Computed values

Q: What does DFT-r2SCAN give for TcInBa₂O₆ (space group Fm-3m, cubic)?
A: The TC is 219 K, the mean-field estimate of the ordering temperature is 274 K, the Weiss temperature θW is 274 K and the magnon energy bandwidth is 95 meV.

Task: estimate the r²SCAN+rVV10 result for Nb₂AgF₁₂ (space group P-1, triclinic).
Answer: TC 0.64 K, mean-field estimate of the ordering temperature 2.5 K, Weiss temperature θW 2.5 K and magnon energy bandwidth 2.5 meV